Computed values

[r²SCAN] Fe3O3Se2Sr2 (space group Pbam), calculated at 300 K: median group velocity of heat-carrying phonons along the direction of highest thermal conductivity = 2.2 km s⁻¹, median τph (heat carriers, highest-κ direction) = 2.9 ps
[r²SCAN] Ca2(C2O4)Cl2·2H2O (space group C2/m): highest infrared-active longitudinal optical mode frequency = 3517 cm-1
[HSE06+SOC] LiNbO3-type zinc metagermanate (space group R3c), electron carriers: peak τ-scaled power factor σS²/τ at 300 K = 2.1 ×10¹⁰ W/(m K² s), peak τ-scaled power factor σS²/τ at 600 K = 5.9 ×10¹⁰ W/(m K² s), peak τ-scaled power factor σS²/τ at 900 K = 11 ×10¹⁰ W/(m K² s)
[PBEsol+SOC] Hf2Si (dihafnium silicide) (space group I4/mcm): electron-phonon interaction constant λel-ph = 0.24, partial λ of the lowest three phonon branches relative to λ_tot = 17 %, superconducting Tc = 0.00 K, anisotropic Tc = 0.00 K, electronic heat capacity coefficient renormalised by electron-phonon coupling = 3.9 mJ/(K² mol of formula units), density of states at the Fermi level for both spins = 0.44 per eV per atom